Computed values

Al6Re (Cmcm, no. 63), Re-site vacancy | PBEsol + transition-state theory with r²SCAN vibrations (remark: the same calculation in r2SCAN missed its lab check on diffusion in compounds; a lower path may exist; may not be converged with the cell's size) | log10 of the defect's own diffusion coefficient in cm²/s at 300 °C (along a) -36.6
intermetallic Ru₂Al₃ (I4/mmm, tetragonal), paired Ru and Al vacancies | RPBE + transition-state theory with r²SCAN vibrations (remark: the same calculation in r2SCAN missed its lab check on diffusion in compounds; uses lower magnetic states in which it wasn't relaxed) | log10 of the defect's own diffusion coefficient in cm²/s at 300 °C (in the basal plane) -15.4
Si vacancy on the Ir/Si-terminated (010) surface of MnP-type IrSi, ideal bulk-truncated surface | r²SCAN + transition-state theory with r²SCAN vibrations (remark: this method missed its lab check on pure metals' adatoms; the perfect crystal would probably distort at 0 K; a lower path may exist; this ideal face wouldn't be stable in equilibrium; the crystal distorts easily, so it may depend on the cell) | log10 of the defect's own diffusion coefficient in cm²/s at 300 °C (across [100]) -13.5
self-adatom on the (111) surface of face-centered cubic aluminum, ideal bulk-truncated surface | RPBE + transition-state theory with r²SCAN vibrations (remark: the same calculation in r2SCAN missed its lab check; the barrier is too low for transition-state theory) | log10 of the defect's own diffusion coefficient in cm²/s at 300 °C -3.2 | log10 of the surface mass-transport diffusivity δD in cm³/s at 100 °C -21.5 | log10 of the surface mass-transport diffusivity δD in cm³/s at 300 °C -17.4 | log10 of the surface mass-transport diffusivity δD in cm³/s at 400 °C -16.3
vacant Si site on the (001) surface of C49-phase TiSi2 with mixed Si/Ti termination, ideal bulk-truncated surface | r²SCAN + transition-state theory with r²SCAN vibrations (remark: this method missed its lab check on pure metals' adatoms; this ideal face wouldn't be stable in equilibrium) | log10 of the defect's own diffusion coefficient in cm²/s at 300 °C (across [100]) -19.9 | log10 of the surface mass-transport diffusivity δD in cm³/s at 100 °C (across [100], stoichiometric crystal) -50.5 | log10 of the surface mass-transport diffusivity δD in cm³/s at 300 °C (across [100], stoichiometric crystal) -36.0 | log10 of the surface mass-transport diffusivity δD in cm³/s at 400 °C (across [100], stoichiometric crystal) -32.0
HfSi (Pnma, no. 62), Hf-site vacancy | PBEsol + transition-state theory with r²SCAN vibrations (remark: the same calculation in r2SCAN missed its lab check on diffusion in compounds; a lower path may exist) | log10 of the defect's own diffusion coefficient in cm²/s at 300 °C (along c) -36.4
vacant Si site on the Si-terminated (110) facet of RhSi in the B20 structure, most stable bulk-truncated termination | RPBE + transition-state theory with r²SCAN vibrations (remark: the same calculation in r2SCAN missed its lab check on pure metals' adatoms) | log10 of the defect's own diffusion coefficient in cm²/s at 300 °C (along [001]) -15.3 | log10 of the surface mass-transport diffusivity δD in cm³/s at 100 °C (along [001], stoichiometric crystal) -38.7 | log10 of the surface mass-transport diffusivity δD in cm³/s at 300 °C (along [001], stoichiometric crystal) -28.7 | log10 of the surface mass-transport diffusivity δD in cm³/s at 400 °C (along [001], stoichiometric crystal) -25.9
OsSi (Pm-3m), Os vacancy | RPBE + transition-state theory with r²SCAN vibrations (remark: the same calculation in r2SCAN missed its lab check on diffusion in compounds; an unusually small prefactor, for which the harmonic approximation is untested) | log10 of the defect's own diffusion coefficient in cm²/s at 300 °C -38.6
CuAl (C2/m), interstitial Cu, cell with β = 125° | PBEsol + transition-state theory with r²SCAN vibrations (remark: the same calculation in r2SCAN missed its lab check on diffusion in compounds; the path runs obliquely to this direction) | log10 of the defect's own diffusion coefficient in cm²/s at 300 °C (along c) -15.3
Zr4Al3 (P6/mmm, no. 191), Al-site vacancy | RPBE + transition-state theory with r²SCAN vibrations (remark: the same calculation in r2SCAN missed its lab check on diffusion in compounds; a lower path may exist) | log10 of the defect's own diffusion coefficient in cm²/s at 300 °C (along c) -52.3
Al adatom on AuAl(10-1) (P21/m, Al/Au termination), β = 92° unit cell, ideal cut with the energetically most stable termination | RPBE + transition-state theory with r²SCAN vibrations (remark: the same calculation in r2SCAN missed its lab check on pure metals' adatoms; may depend on the cell's size; this ideal face wouldn't be stable in equilibrium) | log10 of the defect's own diffusion coefficient in cm²/s at 300 °C (along [010]) -3.5
the Si vacancy on Ca/Si-terminated CrB-type CaSi(001), ideal cut | RPBE + transition-state theory with r²SCAN vibrations (remark: the same calculation in r2SCAN missed its lab check on pure metals' adatoms; may not be converged with the cell's size; this ideal face wouldn't be stable in equilibrium) | log10 of the defect's own diffusion coefficient in cm²/s at 300 °C (along [100]) -15.1